Simulation summary

Calculations on hydrogen adatom on Si-terminated Mo3Si(110) bearing 14.8 preadsorbed Si atoms per square nanometre (periodic surface cell of 1.35 square nanometres) with rev-vdW-DF2 (remark: the surface itself rearranges; the layer has a lower arrangement that the search missed) yield a q_Bader(ads) of -0.62 e, an adsorption-induced work function shift Δφ of -0.16 eV and a highest harmonic wavenumber of the adsorbate of 2052 1/cm.

Calculations on O2 on C-type (bixbyite) In2O3(111) after fluorination to 10.1 F per square nanometre (molecularly adsorbed at 0.56 per nm²) with r2SCAN+rVV10 (remark: one of several forms of this termination) yield a total Bader charge summed over the adsorbate atoms, net of nuclear charge of 0.01 e, a vacuum level shift upon adsorption of -0.10 eV and a magnitude of the net Hirshfeld spin moment on the adsorbate of 1.95 μ_B.

With r2SCAN+rVV10, we obtain for CF2 on clean, adsorbate-free zinc-blende ZnS(110) (molecularly adsorbed at 0.82 per nm²) (remark: a bond of the surface opens) a total Bader charge summed over the adsorbate atoms, net of nuclear charge of -0.52 e and a vacuum level shift upon adsorption of 0.10 eV.

With r2SCAN+rVV10, we obtain for XeF2 adsorbed on bare bixbyite Y2O3(111) (coverage 0.52 per nm², intact) (remark: at best metastable, as a reacted form is lower in r2SCAN+rVV10) a total Bader charge summed over the adsorbate atoms, net of nuclear charge of -0.07 e and a vacuum level shift upon adsorption of 0.07 eV.

With r2SCAN+rVV10, we obtain for AlEt3 adsorbed on bare hexagonal La2O3(0001) (coverage 0.83 per nm², intact) a total Bader charge summed over the adsorbate atoms, net of nuclear charge of 0.00 e and a vacuum level shift upon adsorption of 0.44 eV.

With r2SCAN+rVV10, we obtain for SiI4/c-TaN(100), clean surface, distorted (molecularly adsorbed at 0.65 per nm²) (remark: partly dissociated, with a bond stretched by over 18%; the thin slab distorts; the surface is metastable, as it has a lower form; at best metastable, as a reacted form is lower in r2SCAN+rVV10) a total Bader charge summed over the adsorbate atoms, net of nuclear charge of -0.86 e and a ΔWF on adsorption of 0.99 eV.

With r2SCAN+rVV10, we obtain for Br2 adsorbed on bare monoclinic ZrO2(-111) (coverage 0.75 per nm², intact) (remark: at best metastable, as a reacted form is lower in r2SCAN+rVV10) a total Bader charge summed over the adsorbate atoms, net of nuclear charge of -0.10 e and a vacuum level shift upon adsorption of -0.07 eV.

Calculations on MoO2Cl2 adsorbed on GaN(0001), with H on three in four of the top Ga atoms (coverage 0.95 per nm², intact) with r2SCAN+rVV10 (remark: the slab has an unscreened polarization field; at best metastable, as a reacted form is lower in r2SCAN+rVV10; a bond of the surface opens) yield a total Bader charge summed over the adsorbate atoms, net of nuclear charge of -0.20 e and a vacuum level shift upon adsorption of -0.65 eV.